TASK run on Ti_Si near the interface of SiO2 with the polar (0001) and (000-1) faces of 4H-SiC, 1.3 Å into the amorphous SiO2 from interface 2, the C face, (000-1), of 4H-SiC against SiO2, at a site bonded to 1 C + 3 O (remark: one site in one model; shallow levels aren't counted) finished: q (stable for all EF in the 4H-SiC gap) = 0.00 e